Computed values

| Compound | Symmetry | System | Functional | Lowest Γ-point phonon frequency excluding acoustic modes (imaginary reported as negative) [cm⁻¹] |
|---|---|---|---|---|
| tetragonal MgTe₃ | P4̄2₁m | - | DFT (PBE) | 31.46 |
| ScGa2N3 | P3m1 | - | PET-OMAD-S (machine-learned potential) | 101.4 |
| tetragonal HfO₂ | - | uniaxially strained by -1.5% along [100] | DFT (PBE) | -68.87 |
| InSe | - | sheet, under an in-plane biaxial strain of +2% | DFT (PBE) | 39.15 |
| rhombohedral ScYAlInO₆ | R3 | - | SevenNet-0 (machine-learned potential) | 118.9 |
| Zn2PI | P3m1 | - | DFT (PBEsol) | 46.57 |
| trigonal Se | P3₁21 | - | DFT-LDA | 136.4 |
| orthorhombic CoB | Cmcm | uniaxially strained by +2.4% along [100] | DFT (r2SCAN) | 180.7 |